First-principles data

| crystal | case | theory | remark | C 1s core-level binding energy (CLBE, from the surface's pre-adsorption vacuum level, aligned to one measured peak) [eV] |
|---|---|---|---|---|
| α-cristobalite SiO2(101) with 2.4 OSiMe3 and 2.4 OH per nm² | C atom (in a molecule with no bond to the surface; bonded to 3 H and O; C-O 1.39 Å; one of 3 alike) of intact adsorbed Hf(OMe)4, coverage 0.61 per nm² | HSE06 ΔSCF on r2SCAN+rVV10 geometries | its lab check passed, but had no case like this; one of several forms of this termination | 291.56 |